Calculated properties

Q: What does r2SCAN ΔSCF on r2SCAN+rVV10 geometries give for a surface Hf atom (bonded to 6 O; 1.2 Å below the surface's top heavy atom; one of 4 alike) of surface-hydroxylated m-HfO2(001) (7.6 OH_br/nm²) (remark: its lab check passed, but had no case like this; less sure for a transition metal in a compound)?
A: The ΔE_B(Hf 4f7/2) relative to the substrate line is -0.01 eV, the initial-state contribution to the substrate-referenced hafnium 4f7/2 binding-energy shift is -0.28 eV and the final-state contribution to the Hf 4f7/2 core-level shift relative to the substrate peak is 0.27 eV.

Task: estimate the HSE06 on r2SCAN geometries result for an H atom (neighbours Zn at 1.67 Å (which has 3 O), Zn at 1.78 Å (4 O); nearest O at 2.46 and 2.71 Å) at interstitial H (charge 0; as H on metal; nearest metals Zn at 1.7 Å, Zn at 1.8 Å, Zn at 3.1 Å, Zn at 3.3 Å and Ga at 3.3 Å) in amorphous ternary oxide containing gallium and zinc in a mole ratio of 1 to 5 (remark: a learned potential made the glass; the structure isn't a minimum in HSE06; this form is never the stable one in HSE06).
Answer: s-like net spin within the atom's PAW radius 0.122 electrons

Task: estimate the HSE06 + Boltzmann transport with a constant mean free path result for AlAuSc in P-62c, No. 190 (relaxed using the r2SCAN functional) (remark: the same calculation in r2SCAN missed its lab check; so anisotropic that a polycrystal's value can lie far from the mean).
Answer: single-band carrier concentration at 295 K from the absolute value of the mean R_H 0.489 ×10²² cm⁻³ and μ_H(295 K) per nm of mean free path 4.45 cm² V⁻¹ s⁻¹

Q: What does r2SCAN on HSE06 geometries give for the F–N complex (F_i–N_O) in alpha-quartz SiO2 (charge +1, spin 1/2, about C1 symmetry, nucleus: N with 1 F at 1.33 Å and 2 Si at 1.84 to 1.85 Å, part of the defect and with the most spin) (remark: the sign means little, as η is near 1)?
A: The C_Q(¹⁴N) is 6.27 MHz.